Calculated properties

Compound	Space group	System	Functional	Remark	Result
Cu7 Mo1 O48 Y24	#1	-	r²SCAN+U	-	bulk modulus 150 GPa
MnNi5	Cmmm	interstitial Cl	r2SCAN	-	volume that one added Cl atom takes up 21.8 Å³; change of the cell's net moment with one Cl atom added 0.39 μB
Ga5 Np1 Ru6	#65	-	r2SCAN	-	elongation of the equilibrium shape 1.05; flatness of the equilibrium shape 1.019; mean surface energy of the equilibrium shape 1.65 J/m²; formation energy of a 5 nm particle -0.197 eV per atom; sphericity of the equilibrium shape 0.94
pyroxene-type BiGaO3	-	-	HSE06	-	magnetic moment 0.00 μB per atom
C3 N1 Ti4	#221	pair: C N	PET-MAD, in a cluster expansion on structures that the potential relaxed and DFT didn't	not scaled to DFT	share of antisites at 1000 K by a learned potential's cluster expansion, scaled to DFT 75 %; ordering energy by a learned potential's cluster expansion, scaled to DFT -5 meV per atom
C1 Cl1 La2(10-17) surface	#166	-	r2SCAN	-	work function 2.38 eV
N6 Ti4 Y1	#12	neutral nitrogen vacancy	r2SCAN	-	change of the net moment by a vacancy 0.00 μB
Al4SiC4	P63mc	-	r²SCAN, without spin-orbit coupling, over all directions	-	electron effective mass 0.34 electron masses
Al3 In1 P4	#215	indium-site palladium	the study of a defect (r²SCAN, against HSE06's band edges)	-	defect's formation energy in mid-gap, under the growth that favours it 2.44 eV
Ba1 Ge1 O6 Te1	#149	-	r2SCAN	-	electronic permittivity 3.24; lowest optical vibration at Γ 93 cm⁻¹; highest vibration at Γ, with the longitudinal shift 734 cm⁻¹
Hg1 O27 Zn26(110) surface	#216	-	r2SCAN	-	surface energy 1.10 J/m²
scheelite-type ScVO4	#88	scandium-site sodium	r²SCAN, against HSE06's band edges	-	defect's acceptor level, above the valence-band top 1.06 eV
Ag2 Al1 Ga1 Se4	#82	-	r²SCAN+rVV10	-	binding energy of a hydrogen-like donor 22.1 meV; orbital radius of a hydrogen-like donor 34.9 Å; static permittivity that screens a point charge 9.3
Pr2Zr2O7 pyrochlore(110) surface	-	-	the study of adsorption in HSE06+D4 (starting from r²SCAN's structures)	at this coverage	adsorption energy of H by HSE06+D4 -1.451 eV
La1 Pt1	#63	-	r²SCAN+rVV10	-	density 11.14 g/cm³; cohesive energy 6.41 eV/atom; states at Fermi level 0.729 per eV per atom
CrSi	P213	-	r²SCANh	the magnetic order is undecided	largest atomic moment 2.76 μB; magnetisation 0.25 T; lead of parallel spins over the best other order -31 meV per magnetic atom